| Formula | System | Theory | Remark | Stable charge across the gap of Si [e] |
|---|---|---|---|---|
| an O vacancy with added NH near the interface of SiO2 on Si(001) (model 2) | 0.8 Å into the Si from interface 1 | HISS | one site in one model; shallow levels aren't counted | 0.00 |
| interstitial O near the HfO2/Si(001) interface | 6.5 Å into the amorphous HfO2 from interface 1, the upper (001) face of Si against HfO2, bonded to 3 Hf + 1 O at charge 0, bonded to 3 Hf at charge -2 | TASK | one site in one model; shallow levels aren't counted; includes a wider rearrangement of the stack; its depth differs with its charge | -2 |
| an N dangling bond (backed by two Si) with O in place of the N near the interface of Si2N2O on Si(001) | 4.6 Å into the amorphous Si2N2O from interface 1 | r2SCAN meta-GGA | one site in one model; shallow levels aren't counted | 0.00 |
| Si vacancy with added 4 H near the interface of Si4O5N2 on Si(001) | 3.4 Å into the Si from interface 1 | r2SCAN meta-GGA | one site in one model; shallow levels aren't counted | 0.00 |
| substitutional P on a threefold-coordinated Si site with three Si neighbors near the HfSiO4/Si(001) interface | 0.7 Å into the Si from interface 1, the upper (001) face of Si against HfSiO4 | HSE06 hybrid DFT | one site in one model; shallow levels aren't counted | 0.00 |
| interstitial oxygen near the interfaces of a Hf0.5Zr0.5O2/SiO2 bilayer dielectric on Si(001) | 0.1 Å into the amorphous Hf0.5Zr0.5O2 from interface 2, the first interface of SiO2 with Hf0.5Zr0.5O2, bonded to 1 Si + 2 Zr at charge 0, bonded to 1 Si + 2 Zr at charge -2 | r2SCAN meta-GGA | one site in one model; shallow levels aren't counted; the defect moves or rebonds away from this site; its depth differs with its charge | -2 |